the transition state of the gas-phase reaction Hf(CH3)2Cp2 + B(OH)(OSiH3)2 → Hf(OB(OSiH3)2)(CH3)2Cp + CpH, singlet path; second reactant: a molecular model of boron's hydroxyl; surface modeled: silica by ωB97X-D3(BJ) -> forming H–C bond length 1.39 Å, H–C Mayer bond order (forming bond) 0.52
a-InGaZnO (In:Ga:Zn = 3:1:2), Zn atom (bonded to 4 O; 3.84 Å from the defect) at an O vacancy (charge 0; the missing O was bonded to 1 In, 1 Ga and 2 Zn; nearest metals Ga at 1.7 Å, In at 1.9 Å, Zn at 2.4 Å, Zn at 2.9 Å and Zn at 2.9 Å) by r2SCAN meta-GGA (remark: not checked against measurements; a learned potential made the glass; includes a lasting rearrangement of the glass; with the core hole its sign may differ) -> Zn 1s BE shift (initial state only) vs. mean Zn BE of the defect-free film 0.32 eV, ΔEB(Zn 1s, initial state) with respect to the same site in the defect-free cell 0.02 eV
amorphous Si3N4 with 4.3 NH2 and 4.3 NH per nm², MoF6 adsorbed on a full inhibitor layer of acetic acid (bound by AcOH + NH2* → C2H3O2* + NH3; 4.3 per nm²), less one molecule per cell,, 1.16 nm² cell by r²SCAN+rVV10 (remark: one patch of a glass that a learned potential made; the slab has a lower form) -> nearest-neighbor distance from the molecule's F to surface H 2.20 Å, nearest-neighbor distance from the molecule's Mo to surface N 2.26 Å, Mo height of the precursor above the pristine layer's top heavy atom -0.9 Å, Q_Bader(adsorbate) -0.37 e
acetone adsorbed on bare NiSi(010), in the setting Pnma, whose b is the shortest axis, coverage 0.89 per nm², intact by rev-vdW-DF2 (remark: the thin slab distorts; the surface is metastable, as it has a lower form) -> min. d(O–Si), adsorbate O to surface Si 1.67 Å
V_O + S near the interface of a-Al2O3 on a-In3GaZn2O8, in the amorphous Al2O3, 0.4 Å away from interface 1 by HSE06 hybrid DFT (remark: one site in one model; the passivant doesn't stay bonded at the defect; its depth differs with its charge) -> net spin polarization N↑ − N↓ in charge state +4 0.00 μB, shortest bond length of the S atom, to O, charge state +4 1.611 Å, IAO charge of the S atom, charge state +4 0.74 e
electron-impact fragmentation of CHF2OCH3 gas into the cation CH3OCF2⁺ and the atomic anion H⁻, parent molecule: difluoromethyl methyl ether by B2GP-PLYP-D3(BJ)//ωB97X-D3(BJ) (remark: not checked against measurements) -> 0 K thermochemical limit for the reaction 11.00 eV
the reaction Al(C2H5)Br* → Al(C2H5)* + Br* on Al-terminated Al3Ta(110) by harmonic transition-state theory on optB88-vdW//rev-vdW-DF2 (remark: the same calculation in rev-vdW-DF2 missed its lab check on barriers; the saddle has no imaginary mode on a rigid slab) -> log10 kf(200 °C) in s⁻¹ 8.4, log10 kf(300 °C) in s⁻¹ 9.1, log10 kf(400 °C) in s⁻¹ 9.7, base-10 logarithm of the per-site reverse rate constant in s⁻¹ at 300 °C and unit coverages 12.3
rutile GeO2 (space group P42/mnm), silicon incorporated on the germanium sublattice by r²SCAN with HSE06 band edges + a polaron self-interaction correction (remark: may be too deep; the host's gap may be too narrow) -> E(0/+) - E_VBM 0.22 eV, E_CBM - E(0/+) 3.53 eV
the reaction Ti(CH3CH(CH3)O)4* + H* → Ti(CH3CH(CH3)O)3* + CH3CH(CH3)OH* on N/Ti-terminated TiN(100) by RPBE//rev-vdW-DF2 (remark: the saddle is only one stage's, and another may be higher; DFT didn't follow the whole path) -> activation energy Ea (reference: reactants adsorbed separately) 1.14 eV
InAs, zinc interstitial defect by r²SCAN+rVV10 with HSE06 band edges (remark: a lower state may be missing; this method missed its lab check) -> most positive thermodynamically stable charge state 2 e, lowest charge state that is stable 0.00 e
amorphous Al2O3 film surface with an areal OH density of 7.2/nm², MoO2Cl2 adsorbed on a full inhibitor layer of methanethiol (bound by MeSH + OH* → CH3S* + H2O; 4.5 per nm²), 1.11 nm² of surface per supercell by transition-state theory on r²SCAN+rVV10 (remark: not checked against measurements; one patch of a glass that a learned potential made; the slab has a lower form; with estimated vibrations) -> Arrhenius Ea for molecular desorption at 400 °C 0.99 eV, log10 of the frequency factor for molecular desorption in s⁻¹ at 400 °C 17.3, log10 of the molecular desorption rate constant in s⁻¹ at 250 °C 7.7, log10 of the molecular desorption rate constant in s⁻¹ at 400 °C 9.9, log10 of the molecular desorption rate constant in s⁻¹ at 550 °C 11.2
TaHF2⁻(g) → TaF2(g) + H⁻(g) by ωB97M-V//ωB97X-D3(BJ) (remark: not checked against measurements; a ground state's spin is unsure) -> E_diss at 0 K 3.32 eV